Calculated properties

According to GGA-PBEsol, trigonal C3NbTa4W in P3m1 (remark: doubtful: the k-mesh, or the interpolation on it, may be too coarse) has a N(E) within ~0.2 eV of EF of 0.322 states/eV per atom.
According to r2SCAN+D3(BJ), rhombohedral Ag2Ga2S3Se in R3m has a N(E) within ~0.2 eV of EF of 0.359 states/eV per atom.
At the GGA-PBEsol level, Cu2Sb-type AlGeMn shows a N(E) within ~0.2 eV of EF of 0.570 states/eV per atom, a spin polarisation near the Fermi level of -45.94 % and a max. atomic spin moment ms of 1.803 μB. In experiments on it, the ordered moment is 1.7 μB (Cu2Sb type, for Mn, M(I) site).
At the DFT-LDA level, tetragonal LaSi3Zn in I-4m2 shows a N(E) within ~0.2 eV of EF of 0.466 states/eV per atom.
At the AM05 level, bcc Ta (-1% axial strain in the [001] direction) shows a N(E) within ~0.2 eV of EF of 1.356 states/eV per atom, a Fermi-surface average of vF of 5.901 10⁵ m/s, a Drude ħω_p (rms average over x, y and z) of 8.871 eV, a Drude ħω_p (ab-plane component) of 8.801 eV, a ħω_p,c of 9.010 eV and a ⟨ρλ⟩ (orientational average) of 4.229 10⁻¹⁶ Ω m². Experimentally, unstrained Ta (Im-3m) has a plasma energy of 6.2 eV.
At the r²SCAN level, monoclinic Al3Ni in C2/m (+1% axial strain in the [100] direction) shows a N(E) within ~0.2 eV of EF of 0.452 states/eV per atom, a Fermi-surface average of vF of 6.809 10⁵ m/s, an E_strain of 0.189 meV atom⁻¹ and a tension-positive uniaxial stress of 0.608 GPa.
According to TASK, monoclinic MoNb in C2/m has a N(E) within ~0.2 eV of EF of 0.597 states/eV per atom.
At the r2SCAN-L level, β-P2W (shear strain of +4.5% between the [010] and [100] directions) shows a N(E) within ~0.2 eV of EF of 0.179 states/eV per atom.
At the r²SCAN level, tetragonal Al2F4V in I4/mmm (at the lattice parameters of VTl2F4) shows a N(E) within ~0.2 eV of EF of 0.554 states/eV per atom, a spin polarisation near the Fermi level of 73.98 % and a max. atomic spin moment ms of 1.849 μB.
According to GGA-PBEsol, rhombohedral B6GaTi2 in R-3m has a N(E) within ~0.2 eV of EF of 0.196 states/eV per atom.
At the r²SCAN level, trigonal Ag2O2Sr in P-3m1 shows a N(E) within ~0.2 eV of EF of 0.399 states/eV per atom.
According to DFT-LDA, hexagonal ordered Sn0.5Ge0.5 in P6_3mc (-1% axial strain in the [0001] direction) has a N(E) within ~0.2 eV of EF of 0.044 states/eV per atom.
At the HSE level, tetragonal BaGe3Pd in I4mm (at 1 GPa) shows a N(E) within ~0.2 eV of EF of 0.315 states/eV per atom.
At the HISS+SOC level, LaNi2PC in Cmcm (on the lattice of LaNi2PN) shows a N(E) within ~0.2 eV of EF of 0.400 states/eV per atom.
At the SOGGA level, hexagonal AgAuZn2Zr2 in P-6m2 (at 7.5 GPa) shows a N(E) within ~0.2 eV of EF of 0.478 states/eV per atom.
According to HSE, cubic AlAuCuZr in F-43m (at the lattice parameters of ZrNiCuAl) has a N(E) within ~0.2 eV of EF of 0.281 states/eV per atom.